Computed values

With DFT (PBEsol), we obtain for Ta2Co [I4/mcm] (+1.5% uniaxial strain along [110]) an elastic strain energy of 2.086 meV/atom and a σ (uniaxial, tension positive) of 2.897 GPa.